Q: What does MVS give for the (100) surface of Cr3Al4 (space group I4/mmm) (6.0 Å film) (remark: doubtful)?
A: The largest spin moment on one atom is 3.889 μB.

Task: estimate the DFT-r2SCAN result for NaBH3 (space group P-1).
Answer: formation energy -0.36 eV per atom

Task: estimate the MACE-MPA-0 (machine-learned potential) result for an Al atom occupying a Ga lattice site (Al_{Ga}) in HfZr2Ga2 (space group P4/mbm) (on 1 of 12 sublattice sites).
Answer: substitution energy 0.40 eV

Q: What does DFT (LDA) give for Ta2VO6 (space group C2/m)?
A: The largest spin moment on one atom is 2.534 μB.

Q: What does DFT-r2SCAN give for a neutral Pd vacancy (V_{Pd}) in PdF5 (space group C2/c) (36-atom cell, Pd-rich growth conditions) (remark: doubtful: it includes the strain energy of another functional's geometry)?
A: The formation energy is 6.77 eV.

Task: estimate the optB86b-vdW result for a Ti atom occupying a Cr lattice site (Ti_{Cr}) in WMoCrC3 (space group P-6) (on 1 of 6 sublattice sites).
Answer: density of states within about 0.4 eV of the Fermi level 0.349 states/eV per atom

Q: What does DFT (LDA) give for a neutral Zn antisite on the Sr site (Zn_{Sr}) in BaSrZnWO6 (space group F-43m) (supercell size: 40 atoms, reference: pure elements) (remark: doubtful: it includes the strain energy of another functional's geometry)?
A: The formation energy is 7.66 eV.

Q: What does DFT-PBEsol give for a Co atom occupying a Fe lattice site (Co_{Fe}) in FeZn6 (space group Fm-3m) (on 1 of 4 sublattice sites)?
A: The substitution energy is -0.01 eV.